Simulation summary

compound & symmetry & system & method & remark & result \\
\hline
2H-WS$_{2}$ & P6$_{3}$/mmc, #194 & Ir substitutional on W & r2SCAN+rVV10 & the spin is unsure & unpaired electrons (charge +1) 0.0; unpaired electrons (charge 0) 1; unpaired electrons (charge -1) 0.0; local moment on the Ir atom (charge 0, in its PAW sphere) 0.15 μB \\
cubic Y2O3 & Ia-3 & interstitial B & r2SCAN meta-GGA & the spin is unsure; a lower state may be missing & unpaired electrons (charge +3) 0.0; unpaired electrons (charge +2) 1; unpaired electrons (charge +1) 0.0; unpaired electrons (charge 0) 1; unpaired electrons (charge -1) 0.0 \\
zinc blende GeSi & - & Mg substitutional on Si & r2SCAN meta-GGA & the spin is unsure & unpaired electrons (charge -1) 1; unpaired electrons (charge -2) 0.0; local moment on the Mg atom (charge -1, in its PAW sphere) 0.03 μB \\
diamond (C) & - & Co interstitial & r2SCAN meta-GGA & a lower state may be missing & unpaired electrons (charge +1) 2; unpaired electrons (charge 0) 1; unpaired electrons (charge -1) 0.0; local moment on the Co atom (charge +1, in its PAW sphere) 1.17 μB; local moment on the Co atom (charge 0, in its PAW sphere) 0.56 μB \\
orthorhombic perovskite PbZrO$_{3}$ & Pbam, #55 & Na substitutional on Zr & r2SCAN meta-GGA & - & unpaired electrons (charge -2) 1; unpaired electrons (charge -3) 0.0 \\
ferroelectric LiTaO3 & R3c & Y on Li's site & r2SCAN meta-GGA & - & unpaired electrons (charge +2) 0.0; unpaired electrons (charge +1) 1 \\
HfZrO4 & Cmmm & Ga on Zr's site & r2SCAN meta-GGA & - & unpaired electrons (charge +2) 1; unpaired electrons (charge 0) 1; unpaired electrons (charge -1) 0.0; local moment on the Ga atom (charge +2, in its PAW sphere) -0.01 μB \\
MgAl2O4 spinel & Fd-3m & C on Mg's site & r2SCAN meta-GGA & the spin is unsure & unpaired electrons (charge +2) 0.0; unpaired electrons (charge 0) 0.0; unpaired electrons (charge -1) 1; unpaired electrons (charge -2) 2; local moment on the C atom (charge -1, in its PAW sphere) 0.38 μB; local moment on the C atom (charge -2, in its PAW sphere) 0.68 μB \\
cristobalite-like GeSe$_{2}$ & I-42d, #122 & F substitutional on Se & r2SCAN+rVV10 & - & unpaired electrons (charge +1) 0.0; unpaired electrons (charge 0) 1; unpaired electrons (charge -1) 0.0 \\
zinc blende BN & - & Ru substitutional on B & r2SCAN meta-GGA & the spin is unsure & unpaired electrons (charge +2) 1; unpaired electrons (charge +1) 0.0; unpaired electrons (charge 0) 1; unpaired electrons (charge -1) 2; unpaired electrons (charge -2) 3; local moment on the Ru atom (charge +2, in its PAW sphere) 0.69 μB \\
4H-SiC & P6$_{3}$mc, #186 & Be substitutional on C, on the 2a site with 4 Si neighbours at a mean 1.89 Å & r2SCAN meta-GGA & the spin is unsure & unpaired electrons (charge +4) 0.0; unpaired electrons (charge +3) 1; unpaired electrons (charge 0) 2; unpaired electrons (charge -1) 1; unpaired electrons (charge -2) 0.0; local moment on the Be atom (charge +3, in its PAW sphere) 0.07 μB \\
rutile SnO$_{2}$ & P4$_{2}$/mnm, #136 & Nb substitutional on Sn & r2SCAN meta-GGA & - & unpaired electrons (charge +1) 0.0; unpaired electrons (charge 0) 1 \\
cubic SrTiO$_{3}$ & Pm-3m, #221 & Ru substitutional on Sr & r2SCAN meta-GGA & the spin is unsure & unpaired electrons (charge +3) 1; unpaired electrons (charge +1) 1; unpaired electrons (charge 0) 0.0; unpaired electrons (charge -2) 0.0; local moment on the Ru atom (charge +3, in its PAW sphere) 0.76 μB; local moment on the Ru atom (charge +1, in its PAW sphere) 0.88 μB \\
Dy2O3 & Ia-3 & interstitial Cl & r2SCAN meta-GGA & the spin is unsure; a lower state may be missing; the guest may have taken a host atom's site; 4f moments left out & unpaired electrons (charge 0) 1; unpaired electrons (charge -1) 0.0; local moment on the Cl atom (charge 0, in its PAW sphere) 0.01 μB \\
GeSi$_{3}$ & P-4m2, #115 & Au substitutional on Si, an ordered alloy, on the 2g site with 2 Si + 2 Ge neighbours at a mean 2.38 Å & r2SCAN meta-GGA & the spin is unsure & unpaired electrons (charge +1) 2; unpaired electrons (charge 0) 1; unpaired electrons (charge -1) 0.0; local moment on the Au atom (charge +1, in its PAW sphere) 0.23 μB; local moment on the Au atom (charge 0, in its PAW sphere) 0.12 μB \\
2H-MoSe$_{2}$ & - & H interstitial & r2SCAN+rVV10 & - & unpaired electrons (charge +1) 0.0; unpaired electrons (charge 0) 1; unpaired electrons (charge -1) 0.0; local moment on the H atom (charge 0, in its PAW sphere) -0.01 μB \\